Formula & Space group & System & Functional & Remark & Result \\
\hline
Mg$_{3}$Cd$_{4}$S$_{4}$Se$_{3}$ & P1 & - & evGW0@r²SCAN & - & calculated largest spacing between adjacent energy levels near the Fermi level 2.729 eV; calculated gap between the highest occupied and lowest unoccupied levels 2.729 eV \\
BeZnSn$_{2}$As$_{4}$ & I$\bar{4}$2m & - & PBEsol & - & incompressibility 65 GPa \\
YbAl3B4O12 & R32 & neutral B vacancy (site 2 of 2), 40-atom cell & r2SCAN & - & avg. 1NN radial relaxation around the defect (+ outward, − inward) 0.153 Å; largest displacement of a host atom 0.285 Å \\
Ti$_{5}$GeSb$_{2}$ & C2/c & - & r2SCAN & - & a-axis length 11.63 Å; lattice parameter b 10.41 Å; cell parameter along the c axis 5.175 Å \\
AuAg$_{4}$In(11$\bar{2}$0) & P3m1 & 8.9 Å thick film & r2SCAN & - & mean NN distance 2.815 Å; z$_{max}$ − z$_{min}$ of the slab's atomic positions 8.466 Å; shortest interatomic distance d$_{min}$ 2.772 Å \\
Ba$_{2}$NH & P$\bar{3}$m1 & - & HSE06 & - & calculated largest spacing between adjacent energy levels near the Fermi level 2.471 eV; calculated gap between the highest occupied and lowest unoccupied levels 2.471 eV \\
CaAuAl(100) & P4/nmm & 19.3 Å thick film & HSEsol & - & electronic DOS in a window of about ±0.2 eV centered on the Fermi energy 0.391 states/eV per atom \\
KLaSSe(11$\bar{2}$0) & R3m & 8.6 Å thick film & r²SCAN+SOC & - & ionization potential 4.7 eV \\
Sr$_{2}$Pt$_{3}$NiAl$_{4}$ & P$\bar{4}$m2 & neutral Al on the Sr site, 30-site supercell & AM05 & - & electronic DOS in a window of about ±0.4 eV centered on the Fermi energy 0.530 states/eV per atom \\
NbWIrO$_{9}$ & P3 & N incorporated on the O sublattice (next to 1 Ir and 1 W), 1-in-27 replacement & PBEsol & doubtful: the cell isn't fully relaxed & electronic DOS in a window of about ±0.4 eV centered on the Fermi energy 0.338 states/eV per atom \\
Mg3S2Se & Cc & neutral Mg vacancy (site 3 of 3), 48-atom cell, from the pure elements & r2SCAN & - & ΔE$_{f}$ 6.1 eV \\
delta′-Ti$_{2}$N & - & Bi incorporated on the Ti sublattice, 1-in-20 replacement & r2SCAN & - & cell parameter along the c axis 8.936 Å; average nearest-neighbor distance at the 3-coordinate dopant site 2.608 Å; volume change per atom 3.602 % \\
LaCu2InO4 & P-3m1 & - & PBEsol & - & Debye temperature from elastic wave velocities 267.8 K \\
KNaRu$_{2}$O$_{6}$(001) & C2/c & 13.7 Å thick film & LDA & not the ground state & E$_{vac}$ − E$_{CBM}$ 4.3 eV \\
Sc$_{2}$MoSi$_{2}$(100) & P4/mbm & 13.3 Å thick film & MS1 & - & work function Φ 3.6 eV \\
RuLaBa$_2$O$_6$ & P-1 & neutral O vacancy defect (site 3 of 3), 30-atom simulation cell & r²SCAN+rVV10 & not the ground state & net spin magnetisation per cell 7 Bohr magnetons; maximum site-projected spin moment 1.556 Bohr magnetons \\